[ωB97M-V//ωB97X-D3(BJ)] gaseous Hf(NMe2)3(OAc), name: (acetato)tris(dimethylamido)hafnium (remark: the ion is at best metastable): C 2p contribution to the orbital occupied by the extra electron at the optimized anion geometry = 46 %, O 2p contribution to the orbital occupied by the extra electron at the optimized anion geometry = 25 %, C 2s contribution to the orbital occupied by the extra electron at the optimized anion geometry = 7 %, H 1s contribution to the orbital occupied by the extra electron at the optimized anion geometry = 7 %, Hf 5d contribution to the orbital occupied by the extra electron at the optimized anion geometry = 5 %, portion of the geometry-optimised anion's extra-electron orbital falling outside the shells occupied in the free atoms = 7 %